Calculated properties

With r²SCAN+rVV10, we obtain for Ca-doped antipolar orthorhombic Pbca HfO2 with 6.25% Ca on the cation sites and 3.12% charge-compensating O vacancies on the O sites (clamped to the polar phase's (111) plane at -2% biaxial strain, in its own lowest orientation, one quasi-random Hf30Ca2O62 cell) an average Bader charge of Ca of 1.59 e, an average Bader charge of Hf of 2.72 e and an average Bader charge of O of -1.36 e.